Computed values

[HSE06-D3(BJ)//r²SCAN+rVV10] β-Si3N4(0001) with 6.0 OH and 6.0 NH per nm², carrying the product of O-H* + Ru(PhEt)(Et-chd) → O-Ru(PhEt)(Et-chd·H)*, reaction Ru(PhEt)(Et-chd·H)* + H2 → RuH(PhEt)(Et-chd·H)* + H* (with that H on an atom that held the fragment), simulation cell cross-section 1.50 nm² (remark: not checked against measurements; a lower path may exist; the slab has a lower form): activation barrier from the adsorbed state = 0.84 eV, transition-state energy referenced to the reactants at infinite separation = 0.73 eV
[optB88-vdW//r²SCAN+rVV10] bare TiN(100) surface, reaction [C4H9S]* + AlHMe2 → Me* + [C4H9S]AlHMe (AlHMe2 = hydridodimethylaluminium) at a full inhibitor layer of butanethiol (bound by BuSH → C4H9S* + ½ H2; 5.6 per nm²), simulation cell cross-section 1.78 nm² (remark: not checked against measurements; other bonds change too; the reference layer relaxed to a lower form): reaction energy from the separated reactants to the separated products = 1.31 eV
[r²SCAN+rVV10] amorphous Al2O3 with 7.2 OH per nm², carrying the product of O-H* + Ru(acac)2(CO)2 → O-Ru(acac)(CO)2* + Hacac, H2 adsorbed, simulation cell cross-section 2.22 nm² (remark: not checked against measurements; one patch of a glass that a learned potential made; the slab has a lower form): adsorption energy for molecular (undissociated) adsorption, negative if favorable = -0.78 eV
[optB88-vdW//r²SCAN+rVV10] bare Cu(111), HfCl4 adsorbed on a full inhibitor layer of phenylphosphonic acid (bound by PhPO3H2 → PC6H6O3* + ½ H2; 4.7 per nm²), less one molecule per cell,, 1.48 nm² cell (remark: not checked against measurements; it binds more strongly between the inhibitors): adsorption energy for molecular (undissociated) adsorption, negative if favorable = -0.73 eV
[rev-vdW-DF2//r²SCAN+rVV10] native oxide of tungsten, modeled as amorphous WO₃ with 4.1 OH per nm², reaction C2H5O* + H2O → EtOH + OH* at a full inhibitor layer of ethanol (bound by EtOH + OH* → C2H5O* + H2O; 3.4 per nm²), simulation cell cross-section 1.46 nm² (remark: r2SCAN+rVV10 missed its lab check on layers' densities and losses; a lower path may exist; one patch of a glass that a learned potential made): activation barrier from the adsorbed state = 1.43 eV, transition-state energy referenced to the reactants at infinite separation = 0.92 eV
[r²SCAN+rVV10] clean W(110) surface, reaction [C4H9S]* + AlMe2(OiPr) → Me* + [C4H9S]AlMe(OiPr) (AlMe2(OiPr) = isopropoxodimethylaluminium) at a full inhibitor layer of butanethiol (bound by BuSH → C4H9S* + ½ H2; 6.1 per nm²), less one molecule per cell,, simulation cell cross-section 1.48 nm² (remark: not checked against measurements; the reference layer relaxed to a lower form): reaction energy from the separated reactants to the separated products = 1.69 eV
[transition-state theory on rev-vdW-DF2//r²SCAN+rVV10] a-SiO₂ slab with 4.1 surface OH per nm², reaction O-H* + GaMe3 → O-GaMe2* + CH4 (GaMe3 = trimethylgallium) at a full inhibitor layer of (dimethylamino)trimethylsilane (bound by SiMe3(NMe2) + H* → SiC3H9* + C2H7N; 2.8 per nm²), less one molecule per cell,, 1.45 nm² supercell, gas pressure 10 Pa (remark: not checked against measurements; one patch of a glass that a learned potential made; the slab has a lower form; with estimated vibrations): log10 of the site-normalized net reaction rate in s⁻¹ at 150 °C, with competing channels neglected = -6.6, log10 of the site-normalized net reaction rate in s⁻¹ at 250 °C, with competing channels neglected = -5.7, log10 of the site-normalized net reaction rate in s⁻¹ at 350 °C, with competing channels neglected = -5.1
[transition-state theory on ωB97M-V//r²SCAN+rVV10] a-HfO₂ slab with 6.7 surface OH per nm², reaction [C4H9S]* + Y(MeCp)3 → MeCp* + [C4H9S]Y(MeCp)2 (Y(MeCp)3 = tris(methylcyclopentadienyl)yttrium) at a full inhibitor layer of butanethiol (bound by BuSH + OH* → C4H9S* + H2O; 3.3 per nm²), 1.19 nm² supercell, gas pressure 10 Pa (remark: not checked against measurements; crowded by its periodic images; from a constrained structure, not a true saddle; in the adsorbed product the ligand only bridges to the surface; one patch of a glass that a learned potential made; with estimated vibrations): log10 of the site-normalized net reaction rate in s⁻¹ at 150 °C, with competing channels neglected = -7.2, log10 of the site-normalized net reaction rate in s⁻¹ at 250 °C, with competing channels neglected = -5.0, log10 of the site-normalized net reaction rate in s⁻¹ at 350 °C, with competing channels neglected = -4.1